{"formula": "amorphous Ga-Zn-O with Ga:Zn = 1:1", "case": "Zn atom (bonded to 4 O; 3.95 Å from the defect) at interstitial H (charge +1; as a hydroxyl; nearest metals Zn at 2.4 Å, Zn at 2.4 Å, Zn at 2.6 Å, Ga at 2.7 Å and Zn at 2.7 Å)", "xc": "r2SCAN", "remark": "not checked against measurements; a learned potential made the glass; includes a lasting rearrangement of the glass; without the cell's charged background, about 0.2 eV higher per unit of positive charge; with the core hole its sign may differ", "initial-state Zn 1s core-level shift (CLS) from the mean Zn binding energy in the defect-free film [eV]": -0.14, "Zn 1s BE shift (initial state only, same atom, defective minus pristine) [eV]": -0.16}
{"formula": "elementary step *CH3CH2OH → *CH2CH2OH + *H on Ru(0001) in the presence of 1.9 adsorbed MeCp per nm²", "case": "1.59 nm² cell", "xc": "RPBE//rev-vdW-DF2", "remark": "not checked against measurements", "ΔE_rxn (species adsorbed separately) [eV]": 0.12}
{"formula": "the reaction SiH3N(CH3)2* → N(CH3)2* + SiH3* on Ni/Si-terminated NiSi(111) precovered with 1.9 acac per nm²", "case": "1.54 nm² cell, acac: acetylacetonate", "xc": "rev-vdW-DF2", "remark": "this method missed its lab check on clean surfaces' barriers; no saddle, and the path may rise further", "E_max of the proposed path vs. gas-phase reactant [eV]": 0.07}
{"formula": "H3PO4-aided Si-O hydrolysis step in aqueous etching of Zr silicate (cluster model Si(OH)3-OZr(OH)3)", "case": "3 further explicit waters, etchant at 1 mol/L, associative path", "xc": "r2SCAN-D4/SMD//B3LYP-D4", "remark": "this method missed its lab check; includes the metal's uptake of water; the metal may hold too few waters; forms with a further bridge, which can be much lower, were left out", "relative Gibbs energy of TS3 (Si-O scission, 25 °C, separated reactants = 0) [kJ/mol]": 9.4}